First-principles data

B5P2AsBiSb in P1; GGA-PBEsol; static ε_r 12
Ca4PdN2 in Cmcm; GGA-PBEsol (remark: doubtful); static ε_r 27
BaSr3Sb2O in I4mm; GGA-PBEsol (remark: doubtful: two programs disagree under PBEsol); static ε_r 20
Zn₃BeTe₂S₂ in Cmm2; GGA-PBEsol (remark: doubtful); static ε_r 10